r²SCAN+rVV10 run on CaSc2Ni3 [P4/mmm] finished: volume = 17 Å^3/atom
HSEsol run on BaSrCuGa [R3m] finished: volume = 36 Å^3/atom
PET-OMat-S (machine-learned potential) run on RbKSr2Sb2 [P4mm] finished: volume = 46 Å^3/atom
PBEsol run on Ga2Al2BAs5 [R3m], +0.5% (10-10) biaxial strain finished: volume = 21 Å^3/atom
WC run on BeHgZn2S4 [I-42m] finished: volume = 19 Å^3/atom
r²SCAN+rVV10 run on GaAl3N3Bi [P3m1] finished: volume = 15 Å^3/atom
revPBE0 run on RuGa2 [Fddd], at 4.5 GPa finished: volume = 14 Å^3/atom
PBEsol run on ε-iron monosilicide, +2% (001) biaxial strain finished: volume = 11 Å^3/atom
LDA run on InAl3P3Bi [P3m1], P = 1.5 GPa finished: volume = 23 Å^3/atom
PBEsol0 run on Pb5S3Se2 [R-3m] finished: volume = 27 Å^3/atom
r2SCAN run on LaGe5 [Immm], +1.5% (100) biaxial strain finished: volume = 22 Å^3/atom
PET-OMat-S+D3(BJ) (machine-learned potential) run on stannite Cu2ZnSiTe4 [I-42m], +1.2% (100) biaxial strain finished: volume = 26 Å^3/atom
GFN1-xTB (tight binding) run on B3 beryllium selenide, +0.5% (001) biaxial strain finished: volume = 17 Å^3/atom
PET-OMat-S (machine-learned potential) run on Hg4S3Se [Cm] finished: volume = 28 Å^3/atom
r2SCAN run on TaMo2CN2 [Cm] finished: volume = 10 Å^3/atom
PBE0 run on SnGe3Si6 [I-4m2], -2% uniaxial strain along [110] finished: volume = 22 Å^3/atom